First-principles data

1. low-density a-InGaZnO4 (ρ = 5.53 g/cm³), Ga atom (with a share of the trapped electrons; neighbours O at 1.89, 1.91 and 1.94 Å; nearest metal Zn at 2.55 Å; 1.39 Å from the defect) at an O vacancy (charge 0; the missing O was bonded to 2 In, 1 Ga and 1 Zn; nearest metals Ga at 1.4 Å, Zn at 1.6 Å, In at 2.5 Å, In at 2.9 Å and Ga at 3.1 Å): r2SCAN (remark: such values missed their lab check; a learned potential made the glass; the sign means little, as η is near 1) quadrupole coupling C_Q of ⁷¹Ga 15.7 MHz, field-gradient asymmetry η 0.84